{"compound": "germanium (100)-(2×1) surface passivated with one OH and one H per dimer, OH groups in a line on one side of the dimer row", "system": "reaction O-H* + Si2Cl6 → O-Si(SiCl3)Cl2* + HCl (first ligand exchange; SiCl3 = trichlorosilyl), 1.28 nm² slab cell", "method": "transition-state theory on ωB97M-V//r2SCAN+rVV10 with a CCSD(T) cluster correction", "remark": "r2SCAN+rVV10 missed its lab check on barriers; a barrierless path may exist; a lower path may exist", "log10 of the rate constant in s⁻¹ from the adsorbed state at 400 °C": 9.3}
{"compound": "amorphous SiO2 with a surface OH density of 4.1 nm⁻²", "system": "reaction O-H* + O-GaCl2* → (O)2GaCl* + HCl (later ligand exchange; following O-H* + GaCl3 → O-GaCl2* + HCl; the grafted Ga is bonded to one O and one OH of the surface), periodic cell with a 1.45 nm² cross section", "method": "transition-state theory on HSE06-D3(BJ)//r2SCAN+rVV10 with a ωB97M-V cluster correction", "remark": "r2SCAN+rVV10 missed its lab check on barriers; one patch of a glass that a learned potential made; the products lie above the transition state", "decadic logarithm of the unimolecular rate constant in s⁻¹ for barrier crossing at 100 °C": -5.2, "decadic logarithm of the unimolecular rate constant in s⁻¹ for barrier crossing at 200 °C": -1.3, "decadic logarithm of the unimolecular rate constant in s⁻¹ for barrier crossing at 300 °C": 1.3, "decadic logarithm of the unimolecular rate constant in s⁻¹ for barrier crossing at 400 °C": 3.1}